Simulation summary

Ru4V3Si in R-3m / r2SCAN / ε2 at 0.5 eV excluding the intraband (Drude) term: 53 / ε2 at 0.75 eV excluding the intraband (Drude) term: 35 / ε2 at 1 eV excluding the intraband (Drude) term: 30 / ε2 at 1.25 eV excluding the intraband (Drude) term: 29 / ε2 at 1.5 eV excluding the intraband (Drude) term: 40 / ε2 at 2 eV excluding the intraband (Drude) term: 43